Calculated properties

When Hf2VS4Te2 (Cm) is calculated with rev-vdW-DF2, the average distance from the Hf site to its first coordination shell is 2.587 Å.